## Ti$_{6}$Ru$_{5}$OsP$_{6}$ (space group #38)
r2SCAN+rVV10 results
volume per atom: 13.6 Å3/atom

## HfNiPtBe3 (space group P213)
GGA-PBEsol results
volume per atom: 11.2 Å3/atom